{"compound": "4H-SiC", "space_group": "P6₃mc, hexagonal", "system": "rhodium dopant on a silicon site, 4H polytype, charge -1, spin 1, on the hexagonal site of Si, about Cs symmetry, nucleus: Rh with 4 C at 2.01 to 2.08 Å, part of the defect and with the most spin", "method": "HSE06", "remark": "transition-metal guests' couplings missed their lab check; the ground state is unsure; the orbital term is left out, and may be large", "principal ¹⁰³Rh hyperfine value (smallest in size) [MHz]": 2.73, "principal ¹⁰³Rh hyperfine value (middle in size) [MHz]": 18.9, "principal ¹⁰³Rh hyperfine value (largest in size) [MHz]": 39.8, "core-polarization part of the isotropic ¹⁰³Rh hyperfine coupling [MHz]": 7.80}
{"compound": "C", "space_group": "Fd3̄m, cubic", "system": "rhodium substitutional, charge 0, spin 1/2, about C3v symmetry, nucleus: Rh with 12 C at 1.83 to 2.57 Å, part of the defect, 1.83 Å from the atom with the most spin", "method": "HSE06", "remark": "transition-metal guests' couplings missed their lab check; the orbital term is left out, and may be large", "principal ¹⁰³Rh hyperfine value (smallest in size) [MHz]": 28.0, "principal ¹⁰³Rh hyperfine value (middle in size) [MHz]": 28.0, "principal ¹⁰³Rh hyperfine value (largest in size) [MHz]": -81.6, "core-polarization part of the isotropic ¹⁰³Rh hyperfine coupling [MHz]": 5.41}